Computed values

An O atom (bonded to 1 In and 2 Zn; 3.01 Å from the defect) at an O vacancy (charge +2; the missing O was bonded to 2 Ga and 1 Zn; nearest metals Ga at 1.8 Å, Ga at 2.0 Å, Zn at 2.3 Å, Zn at 3.0 Å and Zn at 3.7 Å) in low-density a-InGaZnO4 model with ρ = 5.24 g·cm⁻³ was studied in LAK on r²SCAN geometries (remark: such values missed their lab check; a learned potential made the glass; includes a lasting rearrangement of the glass), where its quadrupole coupling C_Q of ¹⁷O equals 3.33 MHz.
Within r2SCAN meta-GGA, an O atom (bonded to 1 In, 2 Ga and 1 Zn; 2.67 Å from the defect) at an O vacancy holding two H (charge 0; as two H on metals; the missing O was bonded to 2 In and 1 Ga; nearest metals In at 1.8 Å, Ga at 2.1 Å, In at 2.4 Å, Ga at 3.1 Å and Zn at 3.4 Å) in a-In–Ga–Zn–O with cation ratio In:Ga:Zn = 3:1:2 (remark: such values missed their lab check; a learned potential made the glass; includes a lasting rearrangement of the glass; the sign means little, as η is near 1) is found to have a quadrupole coupling C_Q of ¹⁷O of -2.39 MHz and a field-gradient asymmetry η of 0.93.
Within r2SCAN meta-GGA, an O atom (bonded to 2 In and 2 Zn; 2.68 Å from the defect) at an O vacancy (charge 0; the missing O was bonded to 2 In and 1 Zn; nearest metals In at 1.7 Å, Zn at 2.0 Å, In at 2.2 Å, In at 3.1 Å and Zn at 3.8 Å) in amorphous In-Zn oxide (In:Zn = 1:1) (remark: such values missed their lab check; a learned potential made the glass) is found to have a quadrupole coupling C_Q of ¹⁷O of 3.89 MHz and a field-gradient asymmetry η of 0.37.
Within r²SCAN with semicore states, an O atom (bonded to 2 In and 1 Ga at 1.85 to 2.05 Å) in amorphous In-Ga-Zn oxide (In:Ga:Zn = 4:1:1) (defect-free, quenched sample 2) (remark: such values missed their lab check; a learned potential made the glass) is found to have a quadrupole coupling C_Q of ¹⁷O of 4.45 MHz.
An O atom (bonded to 2 In, 1 Ga and 1 Zn; 2.63 Å from the defect) at an O vacancy (charge +2; the missing O was bonded to 1 In, 1 Ga and 2 Zn; nearest metals Zn at 1.7 Å, In at 2.3 Å, Ga at 2.5 Å, Zn at 3.1 Å and Zn at 3.3 Å) in a-In–Ga–Zn–O with cation ratio In:Ga:Zn = 1:1:2 was studied in LAK on r²SCAN geometries (remark: such values missed their lab check; a learned potential made the glass; includes a lasting rearrangement of the glass), where its quadrupole coupling C_Q of ¹⁷O equals 4.11 MHz.
An O atom (bonded to 2 In and 1 Ga; 3.93 Å from the defect) at an O vacancy (charge 0; the missing O was bonded to 2 In and 2 Ga; nearest metals Ga at 1.8 Å, In at 1.8 Å, Ga at 2.2 Å, In at 2.8 Å and Ga at 3.5 Å) in amorphous In-Ga-O with In:Ga = 1:2 was studied in LAK on r²SCAN geometries (remark: such values missed their lab check; a learned potential made the glass; includes a lasting rearrangement of the glass), where its quadrupole coupling C_Q of ¹⁷O equals 5.53 MHz.
An O atom (bonded to 2 Ga and 1 Zn; 3.51 Å from the defect) at an O vacancy holding one H (charge -1; as H on metal; the missing O was bonded to 3 Ga; nearest metals Ga at 1.6 Å, Ga at 1.8 Å, Ga at 2.1 Å, Ga at 3.4 Å and Ga at 3.6 Å) in amorphous In-Ga-Zn oxide (In:Ga:Zn = 1:3:2) was studied in LAK on r²SCAN geometries (remark: such values missed their lab check; a learned potential made the glass; metals trap two of the electrons, and in HSE06 such forms are almost never as stable as charge +1), where its quadrupole coupling C_Q of ¹⁷O equals 3.96 MHz.
An O atom (bonded to 2 In, 1 Ga and 1 Zn at 1.93 to 2.24 Å) in a-In–Ga–Zn–O with cation ratio In:Ga:Zn = 2:2:1 (defect-free, quenched sample 6) was studied in LAK on r²SCAN geometries (remark: such values missed their lab check; a learned potential made the glass), where its quadrupole coupling C_Q of ¹⁷O equals -2.69 MHz.